Calculated properties

Na2MnCl5 in Cmcm was studied in r²SCAN+U+rVV10 shifted to the HSE06 gap, where its refractive index n$_{a}$ at 589 nm equals 1.67, its b-axis refractive index at 589 nm equals 1.93 and its refractive index for 589 nm light polarised parallel to the c-axis equals 2.02.
Within DFT (r2SCAN), Mn$_{2}$Ti$_{3}$S$_{8}$ in C2/m, #12 is found to have a V$_{zz}$(Mn) of 2.93 ×10²¹ V/m², a (V$_{xx}$ − V$_{yy}$)/V$_{zz}$ at the Mn site of 0.29, a magnitude of the Mn quadrupole coupling constant of 23.4 MHz and a highest NQR transition frequency for Mn of 6.90 MHz.
Within r²SCAN+rVV10, Rb2ReI4Br2 in C2/m is found to have a m$_{h}$ at 12° to the (100) plane normal of 1.4 m0, a m$_{h}$ at 12° to [001] of 1.6 m0 and a m$_{h}$* (∥ b) of 27 m0.
NbRh$_{5}$ in Cmmm, #65 was studied in DFT (r2SCAN), where its lightness in the CIE L*a*b* color space equals 86, its CIELAB red-green coordinate a* equals 2, its b* value equals 0.00 and its chroma C* equals 2.